First-principles data

r²SCAN run on YSc2InN4 (space group I-4m2), S substituting for N (next to 1 In, 3 Sc and 2 Y), 1 in 16 finished: substitution energy = 1.36 eV
PBE run on TiMoN₂ (space group P3̄m1) finished: density of states within about 0.2 eV of the Fermi level = 0.272 states/eV per atom, mean Fermi velocity = 3.646 10⁵ m/s
PBEsol run on YRh3C (space group Pm-3m), neutral Y vacancy, 40-atom cell finished: mean outward shift of the defect site's first shell of neighbours = -0.013 Å, largest shift of a host atom = 0.033 Å
LDA run on NiSi, (100) surface slab, thickness ≈ 10 Å, Ge substituted for the outermost Si finished: mean distance to the nearest neighbour = 2.269 Å, height between the outermost atoms = 9.516 Å, distance from a replaced site to the nearest atom of the rest of the film = 2.366 Å